Calculated properties

Q: What does PBEsol give for Si: silicon with 1 As and 1 B added, and 1 Si removed, in charge state +1, structure 530ccc?
A: The E − E_initial is -0.81 eV.